Calculated properties

| Formula | System | Functional | Remark | ¹⁷O C_Q [MHz] | ηQ |
|---|---|---|---|---|---|
| glassy InGaZnO4 | O atom (bonded to 2 In, 1 Ga and 1 Zn; 3.27 Å from the defect) at an O vacancy (charge +2; the missing O was bonded to 2 Ga and 1 Zn; nearest metals Ga at 2.3 Å, Zn at 2.4 Å, Ga at 2.4 Å, Ga at 3.1 Å and In at 3.5 Å) | DFT (r2SCAN) | such values missed their lab check; a learned potential made the glass | -3.02 | 0.53 |